crystal  system  theory  remark  shift of the vacuum level from the unmodified surface, relative to the potential deep in the slab [eV]
HfO₂ (amorphous, initially bare) after 2-for-1 substitution of Cl for O at 2.5 O sites per square nanometer  cell area 1.20 nm²  RPBE//r²SCAN+rVV10  a rebuilt layer, which a real surface needn't reach; one patch of a glass that a learned potential made  0.83